First-principles data

[DFT-r2SCAN] tetragonal PbTiO3 (space group P4mm), Re on Ti's site: distance from the Re atom to its nearest neighbour, O (charge 0) = 1.94 Å, displacement of the Re atom from the lattice site (charge 0) = 0.29 Å
[DFT-HSE06] bromellite (beryllia), Be-site Re: distance from the Re atom to its nearest neighbour, O (charge -3) = 1.98 Å, displacement of the Re atom from the lattice site (charge -3) = 0.30 Å, distance from the Re atom to its nearest neighbour, O (charge -4) = 1.94 Å, displacement of the Re atom from the lattice site (charge -4) = 0.46 Å, distance from the Re atom to its nearest neighbour, O (charge -5) = 1.99 Å, displacement of the Re atom from the lattice site (charge -5) = 0.43 Å